{"compound": "PbSnS2(010) surface", "space_group": "Amm2", "system": "8.1 Å film", "method": "GGA-PBEsol", "conduction band minimum below the vacuum level [eV]": 4.20}
{"compound": "NaN3 (sodium azide)", "space_group": "C2/m", "system": "(100)-oriented surface, 14.8 Å film", "method": "LDA", "conduction band minimum below the vacuum level [eV]": 1.76}